Calculated properties

Compound & Symmetry & Theory & Remark & net magnetic moment μ [Bohr magnetons per atom] \\
\hline
W$_{2}$AlB$_{2}$ & I$\bar{4}$m2 & r²SCAN & - & 0.00 \\
Cd3BeO4 & Pmn21 & r²SCAN & - & 0.00 \\
Ba$_{2}$PtAu$_{2}$ & C2/m & r²SCAN & - & 0.00 \\
Ba$_{2}$Sr$_{4}$Y$_{3}$W$_{6}$N$_{18}$ & Immm & r²SCAN & - & 0.00 \\
Sr2Sc7Hf2In3C3O2 & Pmm2 & r²SCAN & the magnetic order is undecided & 0.02 \\
TiRh$_{3}$Ir$_{8}$ & P$\bar{3}$m1 & r²SCAN & - & 0.00 \\
Cs$_{2}$BeI$_{4}$ & P2$_{1}$/m & r²SCAN+rVV10 & - & 0.00 \\
CaCdBe(SeO4)F4 & I-4m2 & r²SCAN & - & 0.00 \\